DFT results

crystal; space group; case; theory; remark; result
SrSbS4; P-1; +3% equibiaxial strain in (001); DFT (PBEsol); doubtful; harmonic average of the effective mass of holes over crystal directions 0.737 m₀
Li8TiSnO8; Amm2; -; LDA+U; doubtful; harmonic average of the effective mass of holes over crystal directions 1.971 m₀
La2ScInO6; P21/c; P = 9 GPa; r2SCAN meta-GGA; doubtful; harmonic average of the effective mass of holes over crystal directions 1.250 m₀
epsilon-molybdenum trioxide; -; under +1.5% shear between [100] and [010]; r2SCAN meta-GGA; doubtful; harmonic average of the effective mass of holes over crystal directions 1.704 m₀
C2N4O4S3; C2/c; at 4.5 GPa; SCAN+rVV10; -; harmonic average of the effective mass of holes over crystal directions 1.913 m₀
tetragonal yttrium niobate; -; -; mBJ; -; harmonic average of the effective mass of holes over crystal directions 2.432 m₀
Cd5ZnSSe5; P3m1; -3% equibiaxial strain in (0001); GLLB-SC; -; harmonic average of the effective mass of holes over crystal directions 0.303 m₀
CsKSe; P4/nmm; constrained to the CsTlSe lattice; rMS-RPBEl; -; "harmonic average of the effective mass of holes over crystal directions 1.915 m₀; median optical excitation energy 5.783 eV"
CBr3F3Si; C2/m; constrained to the CCl3F3Si lattice; vdW-DF-C09; -; harmonic average of the effective mass of holes over crystal directions 1.614 m₀
beta-silicon nitride; -; -2.4% [0001] uniaxial strain, lateral dimensions fixed; GFN1-xTB (tight binding); -; "harmonic average of the effective mass of holes over crystal directions 1.739 m₀; energy difference ΔE with respect to the unstrained lattice 8.031 meV/atom; longitudinal stress in uniaxial tension (+) or compression (−) -9.638 GPa"
Zn2GeTe4; I-42m; -; r2SCAN meta-GGA; -; harmonic average of the effective mass of holes over crystal directions 0.352 m₀
Ge2HfSiO8; Pmmm; constrained to the Ge2TiSiO8 lattice; DFT (PBEsol); -; "harmonic average of the effective mass of holes over crystal directions 1.662 m₀; shear modulus (VRH average) 89.32 GPa; E_Hill 244.5 GPa; ν_VRH 0.368; longitudinal sound velocity vl (polycrystalline) 7.750 km/s; polycrystalline transverse sound velocity 3.537 km/s"